Computed values

crystal, space group, method, Rashba contribution to the spin texture at the conduction band edge (r2SCAN) [%], "proportion of conduction band edge spin polarization along one axis, r2SCAN meta-GGA [%]", r2SCAN overall share of conduction-band-edge spins along a single axis [%], valley splitting at the valence band maximum (r2SCAN) [meV]
Ba8Bi3C6H6Te3I4F15, "P3, no. 143", r2SCAN with spin-orbit coupling, 100, 50, 50, 0.000
WSrON2, "Pca21, no. 29", r2SCAN with spin-orbit coupling, 2, 64, 52, 0.000
BeCdTe2, "P-4m2, no. 115", r2SCAN with spin-orbit coupling, 0.00, 50, 50, 0.000
YBiB15C11N15H26Te3, "P1, no. 1", r2SCAN with spin-orbit coupling, 100, 53, 53, 0.000